## O vacancy–NH complex near the amorphous SiO₂/amorphous InGaZnO₄ interface (model 2), in the amorphous InGaZnO₄, 0.5 Å away from interface 2
DFT-HSE06 results
remark: one site in one model; the passivant doesn't stay bonded at the defect; this method missed its lab check
isotropic hyperfine coupling constant A_iso of the 14N nucleus with the most spin density, charge state +1: 27.5 MHz